Simulation summary

LAK run on Hf3TaSi8 (C222) finished: average DOS within approximately ±0.4 eV of the Fermi level = 0.220 states/eV per atom
RPBE run on C49 TiSi₂ (100), t_film = 5.3 Å finished: calculated E_gap = 0.00 eV [measured: bulk TiSi2 (C49, Cmcm): band gap 0 eV (metallic, no gap)]